Computed values

[r2SCAN] tetragonal CaCuO₂ (P4/mmm, #123), ε_[100] = -2%, uniaxial: calculated energy gap = 0.00 eV [experiment: unstrained CaCuO2 (P4/mmm): band gap 1.5 eV]
[r2SCAN] monoclinic Ag₂CdSnS₃Se (Cm, #8): hole eff. mass (directional harmonic avg.) = 0.279 m_e
[DD-r2SCANH] tetragonal Be₂CdHgS₄ (I-4, #82): calculated energy gap = 3.27 eV
[rVV10] rhombohedral HfOHI (R-3m, #166): min. optical phonon freq. at Γ (imag. as negative) = 50.88 1/cm
[PET-OMAD-S (machine-learned potential)] tetragonal Ti₃W₅ (I-4m2, #119): bulk modulus = 211 GPa
[PET-OMAD-S (machine-learned potential)] tetragonal Ca₄Zn (I4/mmm, #139), constrained to the Sr₄Zn lattice (remark: without LO-TO splitting): ω_max(Γ) = 130 1/cm
[PBEsol] cubic Ti₂MoCu (Fm-3m, #225): volume = 14.6 A^3/atom
[LDA] Mg4ZnS5 (R3m): calculated energy gap = 2.48 eV
[r2SCAN+D3(BJ)] trigonal SnHfSSe₃ (P3m1, #156): volume = 24.9 A^3/atom
[DD-r2SCANH] tetragonal KCaAs (P4/nmm, #129): calculated energy gap = 2.62 eV
[PBEsol] orthorhombic Rb₂Cu₂HfS₄ (C222, #21): bulk modulus = 35 GPa
[r2SCAN] orthorhombic Hf₃Mo (Immm, #71), constrained to the Ti₃Mo lattice: calculated energy gap = 0.00 eV